DFT results

When S on O's site next to Sn on Si's site in α-quartz SiO2 (space group P3221) (net spin 1 μB at charge +1 and 0 μB at charge 0) is calculated with hybrid DFT (HSE06), the generalised configuration coordinate offset ΔQ between the +1 and 0 charge states is 4.24 amu^½ Å and the max. atomic displacement, +1/0 is 0.30 Å.

We ran DD-r2SCAN on Ni on Mg's site in MgO (space group Fm-3m) (net spin 2 μB at charge 0 and 1 μB at charge -1) and found that its generalised configuration coordinate offset ΔQ between the 0 and -1 charge states is 1.39 amu^½ Å and its max. atomic displacement, 0/-1 is 0.14 Å.

We ran HISS on a defect pair of substitutional boron on the silicon site and substitutional oxygen on the nitrogen site in beta-Si3N4 (space group P63/m) (N site in a shell of 3 Si, mean radius 1.74 Å, charge states -1 and -2 with net moments of 1 μB and 0 μB respectively, the -2 state being metastable) (remark: one charge is never the lowest (negative U); the pair isn't bound at some charges) and found that its generalised configuration coordinate offset ΔQ between the -1 and -2 charge states is 1.92 amu^½ Å and its max. atomic displacement, -1/-2 is 0.21 Å.

When Mg on Zn's site next to N on O's site in InGaZnO4 (space group P2/m) (with its cations ordered, on the O site with 2 Ga + 2 Zn neighbours at a mean 1.99 Å, net spin 2 μB at charge +3 and 1 μB at charge +2, in a metastable form at charge +3) is calculated with hybrid DFT (HSE06) (remark: one charge is never the lowest (negative U); the pair isn't bound at some charges), the generalised configuration coordinate offset ΔQ between the +3 and +2 charge states is 3.17 amu^½ Å and the max. atomic displacement, +3/+2 is 0.19 Å.

When a defect pair of substitutional phosphorus on the carbon site and a carbon vacancy in 4H-SiC (both on k sites of C, spin moment 0 μB in charge state +3 and 1 μB in charge state +2) is calculated with DD-r2SCAN (remark: the pair isn't bound at some charges), the generalised configuration coordinate offset ΔQ between the +3 and +2 charge states is 1.66 amu^½ Å and the max. atomic displacement, +3/+2 is 0.20 Å.

When substitutional selenium on the oxygen site in c-In2O3 (μ_tot(q = +6) = 0 μB, μ_tot(q = +5) = 1 μB) is calculated with DD-r2SCAN (remark: it has rearranged away from the named sites; one charge is never the lowest (negative U); an unsure charge correction), the generalised configuration coordinate offset ΔQ between the +6 and +5 charge states is 7.65 amu^½ Å and the max. atomic displacement, +6/+5 is 1.31 Å.